Compound & Space group & System & Functional & Remark & Magnetic moment per atom [μB per atom] \\
\hline
CsVS$_{2}$ & #15 & uniaxially strained by -2% along [010] & DFT-PBEsol & - & 0.1 \\
BaSr2CoSi2O8 & P-3m1 & - & DFT-PBEsol & - & 0.2 \\
TiMnPt$_{2}$ & #139 & - & PBEsol+SOC & - & 0.9 \\
Mn2VAl3 & P4/mmm & - & DFT-PBEsol & - & 0.8 \\
YCuMnGe2 & I-4m2 & +1.5% uniaxial strain along [110] & DFT-r2SCAN & - & 0.7 \\
NbCo$_{2}$ & #71 & - & PBEsol+SOC & - & 0.5 \\
MgMnNi4Au2N2 & I4/mmm & -1% biaxial strain in the (100) plane & DFT-PBEsol & not the ground state & 0.3 \\
CrLi$_{8}$ & #139 & - & DFT-r2SCAN & - & 0.5 \\
SrTiF$_{5}$ & #15 & under 1.5 GPa & DFT-PBEsol & - & 0.1 \\
Rh$_{7}$Co & #225 & - & DFT-PBEsol & not the ground state & 0.4 \\
TiAg & Pmma & +2.4% biaxial strain in the (010) plane, other dimensions held & LAK & - & 0.7 \\
iron monoaluminide & #74 & +3% (001) biaxial strain, out-of-plane dimension fixed & DFT (LDA) & - & 0.9 \\